Computed values

Sn4S5 (P213) was studied in r2SCAN+rVV10, where its atomic volume equals 27.1 A^3/atom.
Within r2SCAN, DyNiAl4 (Cmcm) is found to have an atomic volume of 16.9 A^3/atom.
AgPb2Mg2V3O12 (I4_1/acd) was studied in r2SCAN+U, where its atomic volume equals 13.0 A^3/atom.
Within r2SCAN, BeAl2SiAs4 (I-42m) is found to have an atomic volume of 20.9 A^3/atom.